Computed values

[PBEsol] Hf3TaN4 (Pmm2, #25), Ti_Hf (site 2 of 3), substituted fraction x = 1/12: near-Fermi-level density of states (DOS, window half-width ≈ 0.4 eV) = 0.324 states/eV per atom
[PBEsol] MgCoGa2, (010)-oriented film, thickness: approx. 7 Å, indexing: ordered cell, substitution: In for outermost Ga: work function Φ = 4.3 eV
[r2SCAN] ordered Ge2.5Si2.5C (P1, #1), P_Si (site 5 of 5), substituted fraction x = 1/10: near-Fermi-level density of states (DOS, window half-width ≈ 0.4 eV) = 0.208 states/eV per atom
[PBEsol] ScRhNi4 (F-43m, #216): near-Fermi-level density of states (DOS, window half-width ≈ 0.4 eV) = 1.562 states/eV per atom, spin polarisation in the vicinity of the Fermi level = -23.75 %, maximum atom-resolved spin moment = 0.357 μ_B